DFT results

Compound	Space group	Functional	Remark	ΔH_mix relative to CsH2As (Amm2) and CsH2P (Amm2) [meV atom⁻¹]
AsCs2H4P	Imm2, #44	HSE	doubtful: it includes the strain energy of another functional's geometry	0.876